First-principles data

orthorhombic ordered TiSe0.5S0.5 (space group No. 44), +1.5% biaxial strain in the (100) plane by GGA-PBE -> mean atomic volume 16 Å³ per atom
trigonal CrFeAs2 (space group No. 164), +1% biaxial strain in the (0001) plane by GGA-PBE -> ε_⊥ (normal to the (0001) plane) -0.777 %
trigonal ordered Ge0.25Si0.75 (space group No. 156), at 1.5 GPa by r²SCAN -> lattice parameter a 3.846 Å, unit-cell edge length c 25.45 Å, calculated density 3.196 g/cc, average nearest-neighbor distance ⟨d_NN⟩ 2.360 Å, average distance from the Ge site to its 4 nearest neighbors 2.384 Å
fluorite-type MgF2 (space group Fm-3m), at 16 GPa by PBE0 -> calculated energy band gap 10.3 eV [experimental value: MgF2 (P42/mnm) at ambient pressure: band gap 12.0 eV]
monoclinic Li2MnO3, +1.5% uniaxial strain along [100], other dimensions held by RPBE (remark: not the ground state) -> magnetic moment per atom 0.5 Bohr magnetons per atom
tetragonal PtPbSeTe (space group No. 123) by GGA-PBEsol (remark: doubtful) -> average v_F 9.576 10⁵ m/s
trigonal ordered Sc0.5Ga0.5N (space group No. 156) by GW (G0W0 from PBE) -> calculated energy band gap 3.1 eV
rhombohedral GeSb2S2Te2 (space group No. 160), +2% biaxial strain in the (0001) plane by rVV10 -> lattice parameter a 4.223 Å, unit-cell edge length c 39.16 Å, calculated density 5.235 g/cc, average nearest-neighbor distance ⟨d_NN⟩ 2.888 Å, distance from antimony to the closest atom in its first coordination shell 2.935 Å, longest Sb–neighbour distance in the first coordination sphere 3.042 Å
rhombohedral ordered Hg0.8Zn0.2Se (space group No. 160), +2% uniaxial strain along [0001] by Stillinger-Weber (force field) -> mean atomic volume 27 Å³ per atom
hexagonal Li4CTe6O (space group No. 189) by GGA-PBE -> lattice parameter a 6.422 Å, unit-cell edge length c 7.940 Å, calculated density 4.809 g/cc, average nearest-neighbor distance ⟨d_NN⟩ 2.388 Å
trigonal TiSi3O8 (space group No. 156) by HSE -> calculated minimum direct band gap 6.205 eV
orthorhombic ordered Zr0.125Ti0.875Si (space group No. 38) by PET-OMat-S (machine-learned potential) -> heat of formation -0.5 eV/atom
rhombohedral In3BP2As2 (space group No. 160) by PET-OMAD-S (machine-learned potential) -> heat of formation 0.0 eV/atom
Sb (space group R-3m), started as P21/m by PBEsol+D3(BJ) (remark: doubtful) -> density of states N(E) averaged over approximately E_F ± 0.4 eV 0.424 states/eV per atom
Sn3S2Se4 (space group R3), at 2 GPa by HSE06@PBE -> calculated minimum direct band gap 1.403 eV
coloradoite (mercury telluride) by DFT-LDA -> heat of formation -0.1 eV/atom [experimental value: formation enthalpy -33.9 kJ/mol (298 K)]
rhombohedral Zr4WC5 (space group No. 166), +1% biaxial strain in the (0001) plane by vdW-DF-C09 -> density of states N(E) averaged over approximately E_F ± 0.2 eV 0.246 states/eV per atom, elastic strain energy 4.353 meV atom⁻¹, half-trace of the in-plane stress tensor (compression negative) 5.349 GPa
monoclinic ordered Sc0.8In0.2N (space group No. 12), +1% biaxial strain in the (001) plane by GGA-PBEsol -> mean atomic volume 12 Å³ per atom
CaH2O2, 2D form, -3% biaxial strain in its plane by GGA-PBEsol -> ionization potential 4.6 eV
WMo3Se8 (space group P-6m2), +4.5% shear strain between [0001] and [11-20] by PBE+D3(BJ) -> average nearest-neighbor distance ⟨d_NN⟩ 2.525 Å, distance from molybdenum to the closest atom in its first coordination shell 2.523 Å, longest Mo–neighbour distance in the first coordination sphere 2.529 Å
Sn3GeO4 (space group Cm) by r2SCAN+rVV10 -> CBM effective mass 0.35 mₑ
tetragonal ordered SrZr0.5Hf0.5O3 (space group No. 123) by r²SCAN -> CBM effective mass 0.53 mₑ
In2AlP3 (space group I-4m2), on the lattice of In2AlAs3 by PBE0@PBE -> calculated energy band gap 1.8 eV
tetragonal Mo2ZrCN2 (space group No. 139) by PET-OMat-S (machine-learned potential) -> mean atomic volume 11 Å³ per atom